Computed values

r2SCAN meta-GGA gives orthorhombic Gd3GaO6 (Cmc21, orthorhombic) (remark: the magnetic order is undecided) a magnetic moment of 0.00 μB per atom.